Calculations on the etch step (*O)2SiF2 + HCl(g) + NH3(g) → (*O)SiClF2 + *OH + NH3(g) (HCl breaking the Si-O back bond, with NH3 as the proton's relay) on (0001)-oriented α-quartz (SiO2) with 9.7 × 10¹⁴ geminal surface hydroxyls per cm² (1.44 nm² surface cell) with r2SCAN+rVV10 yield a bond length d_Si–Cl in the product for the bond formed in the reaction of 2.00 Å and a bond length d_O–H in the product for the bond formed in the reaction of 0.97 Å.
Calculations on the etch step (*Si)GeCl3 → *SiCl + GeCl2(g) (GeCl2 leaving; once the site has reacted with 2 HCl) on Cl-terminated Si0.5Ge0.5(100)-(2×1) with one Cl per dimer atom (at the Ge initially coordinated to three Cl (2.15, 2.16, 2.16 Å) and one Si (2.45 Å), cleavage of its 2.16 and 2.45 Å bonds, 1.22 nm² surface cell) with r2SCAN+rVV10 (remark: includes the strain of a crowded layer; may include the relief of strain in an etched pit; one random arrangement of the alloy) yield a bond length d_Si–Cl in the product for the bond formed in the reaction of 2.09 Å.
With r2SCAN+rVV10, we obtain for the etch step (*Ge)2(*SiH)SiH + HCl(g) → (*Ge)(*SiH)SiHCl + *GeH (HCl breaking the Si-Ge back bond; Ge in place of two of the site's Si neighbours) on Si(100)-(2×1), with one H on each dimer atom (1.18 nm² cell) a bond distance of the new Si–Cl bond in the final state of 2.08 Å and a bond distance of the new Ge–H bond in the final state of 1.53 Å.
Calculations on the etch step (*N)2(*NH)SiF + HCl(g) + NH3(g) → (*N)2SiClF···*NH2 + NH3(g) (HCl adding across the Si-N back bond (to *NH), with NH3 as the proton's relay) on (0001)-oriented β-Si3N4 covered by NH2 and NH species at respective areal densities of 6.0 and 6.0 per nm² (1.50 nm² surface cell) with r2SCAN+rVV10 yield a bond length d_Si–Cl in the product for the bond formed in the reaction of 2.25 Å and a bond length d_N–H in the product for the bond formed in the reaction of 1.04 Å.
Calculations on the etch step (*NH)2(*O)Si(OH) + HCl(g) → (*NH)2(*O)SiCl + H2O(g) (HCl replacing OH) on amorphous Si2N2O surface with 1.7 NH2/nm², 3.4 OH/nm² and 3.4 NH/nm² (Si center, neighbors before reaction O (1.62 Å), O (1.66 Å), N (1.70 Å) and N (1.73 Å), scission of the 1.62 Å bond, 1.18 nm² cell) with r2SCAN+rVV10 (remark: its edge-sharing tetrahedra may be unusually reactive; one patch of a glass that a learned potential made; one site of one small amorphous model; the surface is metastable, as it has a lower form) yield a bond length d_Si–Cl in the product for the bond formed in the reaction of 2.05 Å.